First-principles data

Calculations on a (010)-oriented V6Fe4Ca3O24 surface in P-1, No. 2 (top layer O, then FeO2, from the bulk band edges) with HSE06 hybrid DFT yield an ionization potential (IP) of 8.02 eV.
With r2SCAN meta-GGA, we obtain for P on Si's site next to a vacancy of C in 3C-SiC in F-43m an E(3+/2+) - E_VBM of 0.28 eV, an E(2+/+) - E_VBM of 0.78 eV and an E(+/0) - E_VBM of 1.68 eV.
Calculations on a S–Sn defect pair (S_O–Sn_Ga) in β-Ga2O3 with HSE06 hybrid DFT yield a metastable E(3+/2+) - E_VBM of 1.73 eV, a metastable E_CBM - E(3+/2+) of 2.45 eV, a metastable E(2+/+) - E_VBM of 0.56 eV and a metastable E_CBM - E(2+/+) of 3.62 eV.
Calculations on a (010)-oriented Al4GaSb5 surface in Imm2, No. 44 (top layer AlSb, then AlSb and GaSb) with r2SCAN+rVV10 yield a calculated surface band gap of 0.86 eV.
Calculations on N on the Ge site in Ca4GeN4 in P21/c, No. 14 with HSE06 hybrid DFT yield an E(+/-) - E_VBM of 1.75 eV, an E_CBM - E(+/-) of 0.71 eV, an E(-/2-) - E_VBM of 2.33 eV and an E_CBM - E(-/2-) of 0.12 eV.
Calculations on the (100) surface of ScPd2Sn2 in Pmmn (ending in ScPd2Sn2 over ScPd2Sn2) with r2SCAN meta-GGA yield an E_vac − EF of 4.27 eV.
Calculations on an interstitial P atom in anatase (TiO2) with r2SCAN with HSE06 band edges (remark: further charges may be stable) yield an E(5+/4+) - E_VBM of 3.53 eV and an E_CBM - E(5+/4+) of 0.11 eV.
With r2SCAN on a learned potential's paths, we obtain for Zn diffusing interstitially in Zn4CdSe5 in I-4m2, No. 119 (ion charge: 2, path: the easiest that leads in all three directions) a migration energy for three-dimensional diffusion of 0.88 eV.
With r2SCAN+rVV10, we obtain for ZrHSI in R3m an out-of-plane distance between a layer's outermost nuclei of 3.67 Å, a strain ε of the layer when freed from the bulk of 0.2 %, a center-to-center distance between adjacent layers in the bulk of 6.86 Å and a min. interlayer contact length of 3.83 Å.
With r2SCAN with HSE06 band edges, we obtain for Ba on the Cs site in Dion–Jacobson Ta3Ba2CsO10 (in the growth limit that most favours this defect) an E_form (EF at midgap) of -1.78 eV.
With r2SCAN meta-GGA, we obtain for a (001)-oriented Sn4Ag4Y3 surface in Immm, No. 71 (top layer half a plane of Y, then 2 Ag and, on the other side, top layer half a plane of Y, then YSn2) an averaged surface energy E_surf of 1.13 J m⁻² and an azimuthally averaged mean surface stress (tensile > 0) of 0.6 N/m.
Calculations on a substitutionally disordered alloy of Zn0.867Pd0.133S in F-43m, No. 216 with r2SCAN meta-GGA yield a mean Zn–S NN distance of 2.33 Å and a mean Pd–S NN distance of 2.41 Å.
With r2SCAN with HSE06 band edges, we obtain for a B vacancy in GaAg2BSe4 in I-4, No. 82 (remark: further charges may be stable) a number of unpaired electrons in the +1 charge state of 0.00, a number of unpaired electrons in the 0 charge state of 3, a number of unpaired electrons in the -2 charge state of 1 and a number of unpaired electrons in the -3 charge state of 0.00.
Calculations on Ca vacancy in CaSeO4 in I41/a with r2SCAN with HSE06 band edges (remark: further charges may be stable) yield a ZPL position for electron capture by a center of charge -1 of 3.78 eV, a structural relaxation energy after a defect of charge -1 captures an electron of 1.36 eV, an average phonon energy ⟨ħω⟩ for electron trapping at a defect of charge -1 of 61 meV, a lower-bound estimate of the Huang–Rhys parameter S for electron trapping in charge state -1 of 22.2, a classical barrier height Eb for radiationless electron capture at defect charge -1 of 1.08 eV and a luminescence peak if a centre of charge -1 captures an electron radiatively of 2.42 eV.
With r2SCAN meta-GGA, we obtain for a (001)-oriented Bi2Rh2La surface in P21/m, No. 11 (top layer half a plane of La, then Bi and, on the other side, top layer half a plane of La, then Rh) an averaged surface energy E_surf of 1.02 J m⁻² and an azimuthally averaged mean surface stress (tensile > 0) of 0.4 N/m.
With r2SCAN with HSE06 band edges, we obtain for interstitial Al in SrAl2O4 in P21 (in the growth that favours it most) (remark: further charges may be stable) an E_f(q = +3, EF = E_VBM) of -9.28 eV, an E_f(q = +2, EF = E_VBM) of -5.30 eV and an E_f(q = +1, EF = E_VBM) of -1.35 eV.